Crystal; Symmetry; Theory; Maximum on-site magnetic moment [μ_B]; Magnetization [T]; Magnetic energy difference ΔE = E_other − EFM (lowest-energy other order) [meV per magnetic atom]
VP4; C2/c; r²SCAN; 1.62; 0.00; -145